Simulation summary

Nb6CuAg3 (space group Amm2)
functional: AM05
remark: doubtful: it includes the strain energy of another functional's geometry
formation energy: 0.1 eV/atom

ordered Sc2Se1.75S1.25 (space group C2)
functional: vdW-DF3-opt2
remark: doubtful: it includes the strain energy of another functional's geometry
formation energy: -1.9 eV/atom